Computed values

According to PBEsol, CuGaSe₂ in P3m1 (remark: without LO-TO splitting) has a maximum zone-center phonon frequency (no LO-TO splitting) of 269 cm-1. As measured, CuGaSe2 (chalcopyrite, I-42d) has a highest zone-centre phonon of 273 cm⁻¹ (single crystal, E mode, Raman).
At the PBEsol+U level, cubic BaFeO3 in Pm-3m shows a density of states within about 0.2 eV of the Fermi energy of 0.445 states/eV per atom, a spin polarisation of the electronic states near the Fermi level of 16.28 % and a maximum local spin moment of 3.992 μB.
At the r2SCAN level, SrRuZn in P6̄m2 shows a density ρ of 6.156 g/cm³, an average distance from each atom to its closest neighbor of 2.737 angstrom, an a-axis length of 4.266 angstrom, a c-axis lattice parameter of 4.348 angstrom and a Ru-site bond length averaged over the 3 nearest neighbours of 2.463 angstrom.
According to PBEsol, Ca₂Ag₃AuIn₂ in P4̄m2 has a formation energy from the elements of -0.4 eV/atom.
According to PET-OMat-S (machine-learned potential), MgZnTe₂ in R3m ((0001) plane strained biaxially by +1.5%, remaining dimensions unchanged) has a strain energy per atom of 3.690 meV per atom and a mean biaxial stress (tension positive) of 1.196 GPa.
According to PBEsol, Rb₂KTeH in P4/mmm has an elastic constant C13 of 7.42 GPa, an elastic constant C33 of 32.16 GPa, an elastic constant C44 of 11.34 GPa, a ν (Hill average) of 0.206, a polycrystalline longitudinal sound velocity of 2.962 km/s and a shear sound speed (polycrystalline) of 1.801 km/s.
At the HSE12 level, HfZrSe2Te2 in P-3m1 (+1% biaxial strain in the (0001) plane) shows a calculated band gap of 0.0 eV.
At the MS1 level, Li₃Tl in Fm3̄m (-0.5% equibiaxial strain in (111)) shows a density of states within about 0.2 eV of the Fermi energy of 0.367 states/eV per atom, a mean Fermi speed of 8.950 10⁵ m/s, a strain energy per atom of 0.364 meV per atom and a mean biaxial stress (tension positive) of -0.428 GPa.
At the HSE06 level, CsNaMg2AsP in Imm2 (remark: doubtful: it includes the strain energy of another functional's geometry) shows a ΔE_mix vs. P4mm CsNaMg₂P₂ and P4mm CsNaMg₂As₂ of 0.900 meV per atom.
According to HSE06, CdSnZn₂Te₄ in I4̄ ([001] axis strained uniaxially by +0.75%) has a lowest optical-branch frequency at the BZ center (negative for an imaginary mode) of 31.58 cm-1.
According to SevenNet-0 (machine-learned potential), Hf₂RhAu₃ in P4mm (remark: without LO-TO splitting) has a maximum zone-center phonon frequency (no LO-TO splitting) of 160 cm-1.
At the RPA@r2SCAN level, V₂MnOs₂ in I4mm shows a ΔE_mix vs. I4/mmm V₂Mn₃ and I4/mmm V₂Os₃ of -70.06 meV per atom.
At the PBEsol level, Mg3Au2Ag in P4/mmm (on the lattice of Mg3Ir2Ag) shows a density of states within about 0.2 eV of the Fermi energy of 0.250 states/eV per atom, a direction-averaged Drude plasma frequency of 8.318 eV, an ab-plane unscreened plasma frequency of 8.508 eV, a c-axis unscreened plasma energy of 7.922 eV, a (ρλ)_avg over directions of 9.310 10⁻¹⁶ Ω m² and a ρ0λ within the basal plane of 8.909 10⁻¹⁶ Ω m².
According to LDA, Sn₆SiO₈ in F4̄3m has an electron effective mass of 0.45 m₀.
At the PBEsol level, Sc5InN6 in Pmmm (remark: without LO-TO splitting) shows a maximum zone-center phonon frequency (no LO-TO splitting) of 630 cm-1.
At the PET-OMAD-S (machine-learned potential) level, Mg2Sb2S4BrCl in Cm shows a shear sound speed (polycrystalline) of 2.413 km/s and a ΘD (elastic) of 283.1 K.
At the HSE06 level, CdSnSiO₅ in C2/c (at a pressure of 8 GPa) shows a calculated band gap of 4.5 eV.
According to r2SCAN+SOC, Cu₃Ge in I4/mmm has a density of states within about 0.2 eV of the Fermi energy of 0.244 states/eV per atom and a mean Fermi speed of 8.930 10⁵ m/s.
According to PBEsol, BeZnTe₂ in I4̄2d has a lowest optical-branch frequency at the BZ center (negative for an imaginary mode) of 66.05 cm-1, a relative permittivity εr (electronic contribution, averaged over directions) of 8.272, an average lattice thermal conductivity at room temperature of 16.78 W/m-K, a basal-plane (⊥ c) lattice thermal conductivity at room temperature of 16.95 W/m-K, a lattice thermal conductivity κL along c at room temperature of 16.45 W/m-K and an average lattice thermal conductivity of the isotopically pure crystal at room temperature of 17.70 W/m-K.
According to HSE06, Cs₂Sb₂STe₃ in P1 has a calculated direct band gap of 2.186 eV.
At the PBEsol level, Tb₂O₂S in P3̄m1 shows a cell volume per atom of 16 A^3/atom.
At the PBEsol level, Ba₂SrCaTa₂O₉ in P3̄m1 shows an electron effective mass of 0.62 m₀.
According to rVV10, HgGeS in P3m1 (-2.4% equibiaxial strain in (0001)) has a cell volume per atom of 26 A^3/atom.
At the SOGGA level, Sr₃CaF₈ in I4/mmm shows a formation energy from the elements of -3.9 eV/atom.